Calculated properties

tetragonal (P42/nmc) HfO2 with La on 6.25% of the cation sites and compensating vacancies on 1.56% of the O sites, with the dopants filling adjacent cation planes in turn, normal to the polar phase's c axis, stress-free, Hf30La2O63 cell by r2SCAN+rVV10 (remark: the tetragonal cell is distorted, and is tetragonal only on average) → mean interatomic distance from La to its bonded neighbors 2.456 Å, mean interatomic distance from Hf to its bonded neighbors 2.135 Å